Calculated properties

monoclinic La$_{2}$IrGa$_{2}$ (C2/m, monoclinic) | DFT (r2SCAN) | absorptive part ε$_{2}$ of the interband dielectric function averaged from 800 to 2500 nm 37
Y6FeBr10 (P-1) | r2SCAN+rVV10 | J$_{s}$ 0.046 T
tetragonal TiNb$_{2}$Ir (P4$_{2}$/mmc, tetragonal) | DFT (r2SCAN) | Ti-site V$_{zz}$ 3.05 ×10²¹ V/m² | titanium electric field gradient (EFG) asymmetry parameter 0.00 | abs(C$_{Q}$) for Ti 18.2 MHz | highest nuclear quadrupole resonance frequency of titanium 3.90 MHz | Nb-site V$_{zz}$ 11.9 ×10²¹ V/m² | niobium electric field gradient (EFG) asymmetry parameter 0.06
monoclinic Ni$_{3}$GeP (Cm, monoclinic) | DFT (r2SCAN) | N_3d(E$_{F}$) of Ni in states/(eV·Ni atom) 0.51 | N_4s(E$_{F}$) of Ge in states/(eV·Ge atom) 0.064 | N_4p(E$_{F}$) of Ge in states/(eV·Ge atom) 0.28 | N_3p(E$_{F}$) of P in states/(eV·P atom) 0.35